Calculated properties

ordered CaZr$_{0.5}$Hf$_{0.5}$O$_3$ in P4/mmm, no. 123; GGA-PBE; m$_e$*: 0.53 mₑ
SnSiO4 in R-3m; GGA-PBEsol; m$_e$*: 0.54 mₑ
LiCaP in P-62m, +1% biaxial strain in the (0001) plane; AM05; m$_e$*: 0.35 mₑ
Hf$_2$SnPbO$_6$ in P4/mmm, no. 123; GGA-PBE (remark: doubtful); m$_e$*: 0.26 mₑ
Ga$_5$InTe$_6$, two-dimensional crystal, +2.4% in-plane biaxial strain; GGA-PBEsol; m$_e$*: 0.22 mₑ
In$_2$YN$_3$ in Immm, no. 71; WC; m$_e$*: 0.09 mₑ
ZrSi3O8 in P3, at 1.5 GPa; r²SCAN; m$_e$*: 0.62 mₑ
Ga$_2$InP$_3$ in P3m1, no. 156, (0001) biaxial strain, ε = +1.5%; GLLB-SC (remark: doubtful: the result may have an error that comes from the set-up or the analysis); m$_e$*: 0.15 mₑ
ordered Hf$_{0.5}$Zr$_{0.5}$GeO$_4$ in I$\bar{4}$, no. 82, (001) biaxial strain, ε = +1%; GGA-PBE; m$_e$*: 0.81 mₑ
ordered W$_{0.75}$Mo$_{0.25}$S$_{0.5}$Se$_{1.5}$ in P3m1, no. 156; PBE+D3(BJ); m$_e$*: 0.52 mₑ
TiMg$_2$O$_4$ in P4$_1$22, no. 91; r²SCAN; m$_e$*: 3.40 mₑ
ordered W$_{0.25}$Mo$_{0.75}$STe in Pm, no. 6, (001) biaxial strain, ε = -1.5%; rev-vdW-DF2 (remark: doubtful); m$_e$*: 0.56 mₑ